Simulation summary

With r2SCAN + spin-orbit coupling, we obtain for electrons in TaCu3Se3S (R3m) a Seebeck coefficient at 900 K (doping 1e+18 per cm³) of -744 μV/K, a Seebeck coefficient at 900 K (doping 1e+19 per cm³) of -546 μV/K, a Seebeck coefficient at 900 K (doping 1e+20 per cm³) of -348 μV/K and a Seebeck coefficient at 900 K (doping 1e+21 per cm³) of -152 μV/K. Calculations on holes in stannite InZn2CuS4 (I-42m) with r2SCAN + spin-orbit coupling (remark: The undoped crystal's own electrons and holes change the coefficient by 10 μV/K or more up to 10¹⁸ per cm³ at 900 K, and the second set's often at heavier doping and lower temperature too. Those values hang on the gap, and on giving electrons and holes the same relaxation time. r2SCAN usually makes a gap too narrow. HSE06 gives these bands a gap of 2.04 eV) yield a Seebeck coefficient at 900 K (doping 1e+18 per cm³) of 758 μV/K, a Seebeck coefficient at 900 K (doping 1e+19 per cm³) of 588 μV/K, a Seebeck coefficient at 900 K (doping 1e+20 per cm³) of 391 μV/K and a Seebeck coefficient at 900 K (doping 1e+21 per cm³) of 201 μV/K.